{"compound": "clean Ir(111)", "system": "band of the antisymmetric Ga-C stretch of CH3 bonded to Ga (one mode per cell) at the reacting site after the step GaMe3 → GaMe2* + Me*, cell area 1.0 nm²", "method": "PBEsol", "remark": "not checked against measurements; the product may have lower forms", "infrared intensity (per cell, field normal to the surface) [km/mol]": 0.2}
{"compound": "W (tungsten)", "space_group": "Pm3̄n", "system": "bound vacancy–chlorine pair, ground-state W vacancy site, 8 W around Cl, vacancy formation counted, Cl reference gas-phase Cl₂", "method": "r²SCAN", "remark": "not checked against measurements", "solution energy (without zero-point energy) [eV]": 4.56, "solution energy (with zero-point energy) [eV]": 4.58}
{"compound": "diffusion of the Ta vacancy along the (10-13) twin boundary in WC-type TaN", "method": "PBEsol", "remark": "not checked against measurements", "segregation energy from the same defect in bulk TaN (negative if bound) [eV]": -1.32}
{"compound": "zinc-blende ZnS", "space_group": "F-43m", "system": "Ge on Zn's site, charge +2, atom: Ge with 4 S at 2.26 Å, part of the defect", "method": "PBEsol ΔSCF on r2SCAN geometries", "remark": "such values missed their lab check; less sure, as charge may have moved towards the hole", "core-level Ge 2p binding-energy shift (relative to Ge on Zn's site at charge 0) [eV]": 2.21}
{"compound": "amorphous ZrO2 on amorphous Al2O3", "system": "O vacancy (charge 0; 2.0 Å into the amorphous Al2O3 from the interface; nearest its centre are Al at 1.6 Å, Al at 1.8 Å and Al at 2.2 Å) in a stack", "method": "PBEsol on HSE06 geometries", "remark": "atoms' shifts narrowly missed their lab check; one small model of the interface", "initial-state O 1s binding-energy shift caused by the defect (mean over 2 atoms 2.5 Å from the defect's centre) [eV]": 0.07, "initial-state O 1s binding-energy shift caused by the defect (one atom 2.8 Å from the defect's centre, the lower in value of 2 sorts there) [eV]": -0.02, "initial-state O 1s binding-energy shift caused by the defect (one atom 2.8 Å from the defect's centre, the higher in value of 2 sorts there) [eV]": 0.36, "initial-state O 1s binding-energy shift caused by the defect (one atom 3.1 Å from the defect's centre, the lower in value of 2 sorts there) [eV]": 0.03, "initial-state O 1s binding-energy shift caused by the defect (one atom 3.1 Å from the defect's centre, the higher in value of 2 sorts there) [eV]": 0.21, "initial-state O 1s binding-energy shift caused by the defect (one atom 3.2 Å from the defect's centre) [eV]": -0.02}
{"compound": "O(2×2)/Ru(0001) surface with hcp-site O at 1/4 ML coverage", "system": "Cl atom (in Cl4W; bonded to W, and to 2 Ru of the surface; Cl-W 2.75 Å, Cl-surface Ru 2.52 Å) of reacted WCl6 (split into Cl4W (on O and Ru) and 2 × Cl (on Ru)), adsorbed at a surface density of 0.99 × 10¹⁴ per cm²", "method": "r2SCAN ΔSCF on r2SCAN+rVV10 geometries", "remark": "its lab check passed, but had no case like this; other products may be lower", "core-level Cl 2p3/2 binding energy (from the Fermi level, calibrated to one measured line) [eV]": 198.43}
{"compound": "bare, unpassivated (1̄11) surface of the monoclinic polymorph of ZrO₂", "system": "surface O atom (bonded to 2 Zr, and to Mo of the adsorbate; 0.1 Å above the adsorbate-free surface's top heavy atom) beside intact adsorbed MoOCl4, adsorbed at a surface density of 0.75 × 10¹⁴ per cm²", "method": "PBEsol ΔSCF on r2SCAN+rVV10 geometries", "remark": "its lab check passed, but had no case like this; partly dissociated, with a bond stretched by over 18%", "core-level O 1s binding energy (from the vacuum level of the adsorbate-free surface, calibrated to one measured line) [eV]": 536.12, "core-level O 1s binding-energy shift (relative to the substrate's own line) [eV]": 0.78}
{"compound": "vacancy-compensated Ba-doped Pca2₁ HfO₂, Ba on 6.25% of cation sites and vacancies on 3.12% of O sites", "system": "Hf₃₀Ba₂O₆₂ SQS (one configuration), (111) film, in-plane strain 0% biaxial, single domain, long axis labelled 1, polarization axis labelled 3 with its sense taken from the fluorite parent", "method": "PBEsol", "remark": "not checked against measurements", "piezoelectric constant d33,f of a clamped film (along its normal) [pm/V]": -4.17}
{"compound": "diamond-cubic germanium", "system": "boron–silicon defect pair (B_{Ge}–Si_{Ge}), at the measured lattice, charge -1, C3v symmetry, local vibrational mode: the 2nd highest of 4, 2-fold degenerate", "method": "PBEsol", "harmonic wavenumber (64-site cell, one k-point) [cm-1]": 536}
{"compound": "amorphous Ga-Zn-O with Ga:Zn = 5:1", "system": "O atom (neighbours Ga at 1.87 Å (which has 4 O), Ga at 1.87 Å (4 O), Ga at 1.92 Å (4 O)), quenched structure 8, no defects, broadening of 1 eV, energy axis shifted so the ZnO peak matches experiment", "method": "r2SCAN with a full core hole", "remark": "such values missed their lab check; a learned potential made the glass", "onset of the O K-edge absorption (where the cross-section reaches 0.25 Mb) [eV]": 533.57, "centroid of the O K-edge absorption (over 528 to 548 eV) [eV]": 538.53, "peak energy of the O K-edge absorption (the only peak) [eV]": 535.3}
{"compound": "O-deficient site (V_O) with added S close to the a-Al₂O₃/a-SiO₂ interface", "system": "0.6 angstroms inside the Al₂O₃ (amorphous) from interface 1", "method": "r²SCAN", "remark": "one site in one model; one charge is only metastable; the glass itself may hold the carrier; includes a wider rearrangement of the stack; its depth differs with its charge; the same calculation in HSE06 missed its lab check", "transition level above valence band of amorphous Al2O3 (+3/+2) [eV]": -0.27}
{"compound": "single Pb atom on free-standing monolayer 1H-MoSe₂ with one Se of the top layer substituted by O", "method": "RPBE on r2SCAN+rVV10 geometries", "remark": "the same calculation in r2SCAN+rVV10 missed its lab check", "binding energy (at its deepest site, against the free atom, positive if bound) [eV]": 0.60, "energy relative to the free atom (at the transition state for passing through) [eV]": 4.64, "energy relative to an adatom on the pristine sheet (at its deepest site) [eV]": -0.06, "energy relative to an adatom on the pristine sheet (at the transition state for passing through) [eV]": 5.19}
{"compound": "ZrCp(NMe2)3 adsorbed on bare TiN(111), ending in Ti", "system": "molecularly adsorbed at 0.68 per nm²", "method": "r2SCAN+rVV10", "remark": "this method missed its lab check; the slab's magnetism is unchecked; the slab's magnetism is probably much exaggerated; at best metastable, as a reacted form is lower in r2SCAN+rVV10", "adsorption energy (negative if bound) [eV]": -3.45}
{"compound": "amorphous Ga-Zn oxide (Ga:Zn = 2:1)", "system": "Ga atom (neighbours O at 1.84, 1.86 and 1.87 Å; H at 1.60 Å; nearest metal Zn at 3.06 Å; 1.6 Å from the defect) at an O vacancy holding one H (charge 0; as H on metal; the missing O was bonded to 2 Ga and 1 Zn; nearest metals Ga at 1.8 Å, Ga at 2.0 Å, Zn at 2.4 Å, Ga at 3.6 Å and Ga at 3.6 Å)", "method": "HSE06 on r2SCAN geometries", "remark": "a learned potential made the glass; it may ionize in a larger cell; this form is never the stable one in HSE06", "net s spin on the atom (in its PAW sphere) [electrons]": 0.036, "net p spin on the atom (in its PAW sphere) [electrons]": 0.032, "net d spin on the atom (in its PAW sphere) [electrons]": 0.002}
{"compound": "La₂O₃(0001) (hexagonal, hydroxylated, 10.0 OH/nm²)", "system": "surface O atom (bonded to H and La, and to Ta of the adsorbate; donating an H bond to O; 0.3 Å above the adsorbate-free surface's top heavy atom) beside the adsorbed product of the step O-Ta(NMe2)4* + H2O → O-Ta(NMe2)3(OH)* + HNMe2 (earlier: Ta(NMe2)5 binds at O-H and loses NMe2 as HNMe2), adsorbed at a surface density of 0.83 × 10¹⁴ per cm²", "method": "r2SCAN+rVV10", "remark": "one of several forms of this termination; the surface is metastable, as it has a lower form; the product may have lower forms", "bond length O-H [Å]": 0.97, "bond length O-La [Å]": 2.49, "bond length O-Ta (to the adsorbate) [Å]": 2.11, "hydrogen-bond length from H to its acceptor (donated to O) [Å]": 2.09}
{"compound": "reaction Ti(CH3)2Cp2* + H* → Ti(CH3)Cp2* + CH4* on Si-terminated C49-TiSi2(021) (axes a < c < b)", "method": "rev-vdW-DF2", "remark": "the saddle is only one stage's, and another may be higher; the barrier may be far too high, as the path may not begin at the reactant's lowest pose; DFT didn't follow the whole path", "Ti-C distance in the transition state (breaking bond) [Å]": 2.34, "C-H distance in the transition state (forming bond) [Å]": 1.51, "magnitude of the transition state's imaginary frequency (rigid slab) [cm-1]": 1095, "net Bader charge on the adsorbate in the transition state [e]": 0.17, "zero-point correction to the forward barrier [eV]": -0.06}